DFT results

CoAg₅ (Cmmm); r2SCAN+rVV10 (remark: not the ground state); near-Fermi-level density of states (DOS, window half-width ≈ 0.2 eV) 0.285 states/eV per atom; near-EF spin polarization -10.18 %; maximum spin magnetic moment on a single atom 2.012 μ_B
Y₂Pt₂Ag (Immm); GGA-PBEsol; wavenumber of the lowest-lying optical phonon at the Brillouin zone centre (negative if imaginary) 65.00 cm^-1; EPC constant λ 0.273; average distance an electron travels between collisions at 300 K 8.200 nm